Simulation summary

[the RPA on a reaction (on r2SCAN's orbitals)] HfCu2P2 (P-3m1, No. 164): energy released on reaction with solid S (RPA) = 1.23 eV per S atom
[the RPA on a reaction (on r2SCAN's orbitals)] MoGe (P213): energy released on reaction with solid S (RPA) = 1.42 eV per S atom